## In(NMe2)3 adsorbed on hydroxylated β-Ga2O3(010), with 5.8 terminal OH and 5.8 bridging OH per nm², coverage 0.73 per nm², reacted: InC6H20N3 (with H2 from the surface, on O)
rev-vdW-DF2//r2SCAN+rVV10 results
remark: not checked against measurements; counts from the monomer, though the vapour can be largely dimers; other products may be lower
reaction energy for chemisorption from the gas, with reaction at the surface (negative = exothermic): -3.17 eV